Simulation summary

B19 MoRh (Pmma), r2SCAN structure, axes b < a < c by r2SCAN with spin–orbit coupling (remark: the lattice has imaginary phonons at 295 K in one or more functionals) => ballistic conductance per area (across the (001) plane) 0.959 ×10¹⁵ S/m², ballistic conductance per area (across the (100) plane) 1.03 ×10¹⁵ S/m², ballistic conductance per area (across the (010) plane) 1.27 ×10¹⁵ S/m², ballistic conductance per area (across the (110) plane) 1.27 ×10¹⁵ S/m², ballistic conductance per area (across the (101) plane) 1.07 ×10¹⁵ S/m², ballistic conductance per area (across the (011) plane) 1.23 ×10¹⁵ S/m²
ZnO (P63mc) with Ta on 2.08% of the Zn sites (8.8×10²⁰ cm⁻³), periodic array of neutral dopants, at the undoped r2SCAN lattice, site symmetry 3m, no spin-orbit coupling by DFT (r2SCAN) (remark: not checked against measurements; its carriers are neither clearly free nor bound; the conduction band edge is ill-defined) => shift on doping of the lowest level into which the conduction band edge splits -0.452 eV, spectral weight of the lowest level into which the conduction band edge splits 56 %, shift on doping of the second-lowest level into which the conduction band edge splits 0.758 eV, spectral weight of the second-lowest level into which the conduction band edge splits 39 %
gaseous Mo(NMe2)5 by PBE0-D3(BJ) => shortest Mo-N distance (centre to ligand) 1.948 Å, longest Mo-N distance (centre to ligand) 2.004 Å, intrinsic atomic orbital charge on the central Mo 1.41 e, Bader charge on the central Mo 2.23 e
OH-terminated amorphous SiO<sub>2</sub> (4.1 OH nm⁻²), reaction O-H* + MoO2Br2 → O-MoO2Br* + HBr at a full inhibitor layer of bis(dimethylamino)dimethylsilane (bound by SiMe2(NMe2)2 + H* → SiC4H12N* + C2H7N; 2.1 per nm²), 1.45 nm² cell by rev-vdW-DF2//r2SCAN+rVV10 (remark: not checked against measurements; one patch of a glass that a learned potential made; the slab has a lower form) => reaction energy (from the separated reactants to the adsorbed products) 0.09 eV, reaction energy (from the separated reactants to the separated products) 0.06 eV
gas-phase dissociative electron attachment e⁻ + TeMe(SiH3) → Te(SiH3) + CH3⁻ by ωB97M-V//ωB97X-D3(BJ) (remark: not checked against measurements) => thermochemical threshold energy at 0 K 2.12 eV
amorphous InGaZnO_x (In/Ga/Zn molar ratio 2/1/1), O atom (bonded to 1 In, 1 Ga and 1 Zn; 2.45 Å from the defect) at interstitial H (charge -1; as H on metal; nearest metals Zn at 1.6 Å, Ga at 1.8 Å, In at 3.0 Å, In at 3.2 Å and Zn at 3.3 Å) by LAK on r2SCAN geometries (remark: such values missed their lab check; a learned potential made the glass; usually not the lowest form at this charge) => quadrupole coupling C_Q of ¹⁷O 4.82 MHz
pristine Cu(111), Br atom (bonded to Zr, and to 2 Cu of the surface; one of 2 alike) of intact adsorbed ZrBr4, coverage 1.14 per nm² by r2SCAN+rVV10 => bond length Br-Zr 2.66 Å, bond length Br-Cu (to the surface) 2.79 Å, height above the adsorbate-free surface's top heavy atom 2.5 Å
bare Mo(110), reaction MoO2Cl2 → MoOCl* + O* + Cl* (in which further bonds part too), 1.12 nm² cell by optB88-vdW//r2SCAN+rVV10 (remark: r2SCAN+rVV10 missed its lab check on barriers; a higher saddle may lie on the way; a lower path may exist; a structure isn't fully relaxed; other bonds change too) => transition-state energy (relative to the separated reactants) -4.63 eV, largest barrier from a minimum on the path itself 0.09 eV